## Li₂CuHfO₄ [I4̄m2]
r2SCAN shifted to the HSE06 gap results
refractive index at long wavelengths: 2.16
electronic permittivity: 4.65
refractive index at 589 nm: 2.29
birefringence at long wavelengths: 0.367
birefringence at 589 nm: 0.510
Abbe number: 8.9

## YSc₄Pt₅ [P4/mmm]
DFT-r2SCAN results
nearest neighbours (Sc–Pt): 2.79 Å
nearest neighbours (Y–Pt): 3.06 Å